Calculated properties

Compound, Symmetry, Method, Result
Sn3C2Ge, Cm, r²SCAN, mass per unit volume 6.346 g/cm3; average nearest-neighbor distance 2.276 angstrom; lattice parameter along the a axis 13.98 angstrom; b 3.790 angstrom; unit cell dimension c 9.298 angstrom; interaxial angle β in the conventional cell 105.9 °
PdIn2, R3m, GGA-PBE, mass per unit volume 8.693 g/cm3; average nearest-neighbor distance 2.793 angstrom; lattice parameter along the a axis 3.346 angstrom; unit cell dimension c 19.86 angstrom; Pd-site bond length averaged over the 6 nearest neighbours 2.796 angstrom
TaTiS2Se2, P3m1, PBE+D3(BJ), mass per unit volume 6.266 g/cm3; average nearest-neighbor distance 2.487 angstrom; lattice parameter along the a axis 3.371 angstrom; unit cell dimension c 24.29 angstrom; Ti-site bond length averaged over the 6 nearest neighbours 2.492 angstrom
W4Hf3Si5, Cm, GGA-PBE, mass per unit volume 11.65 g/cm3; average nearest-neighbor distance 2.540 angstrom; lattice parameter along the a axis 10.63 angstrom; b 4.438 angstrom; unit cell dimension c 8.528 angstrom; interaxial angle β in the conventional cell 90.92 °
HfZrSi2O8, Pm, GGA-PBE, mass per unit volume 5.660 g/cm3; average nearest-neighbor distance 1.746 angstrom; lattice parameter along the a axis 5.436 angstrom; b 3.634 angstrom; unit cell dimension c 6.891 angstrom; interaxial angle β in the conventional cell 102.0 °
In3GaAs2Bi2, R3m, GGA-PBE, mass per unit volume 6.153 g/cm3; average nearest-neighbor distance 2.726 angstrom; lattice parameter along the a axis 4.534 angstrom; unit cell dimension c 44.65 angstrom; Bi-site bond length averaged over the 4 nearest neighbours 2.845 angstrom
PbSi5N8, Pm, GGA-PBE, mass per unit volume 4.681 g/cm3; average nearest-neighbor distance 1.773 angstrom; lattice parameter along the a axis 7.735 angstrom; b 3.017 angstrom; unit cell dimension c 7.929 angstrom; interaxial angle β in the conventional cell 118.2 °
CaCo2CO, Fmmm, GGA-PBE, mass per unit volume 4.275 g/cm3; average nearest-neighbor distance 1.997 angstrom; lattice parameter along the a axis 7.682 angstrom; b 8.616 angstrom; unit cell dimension c 8.729 angstrom; Ca-site bond length averaged over the 16 nearest neighbours 3.028 angstrom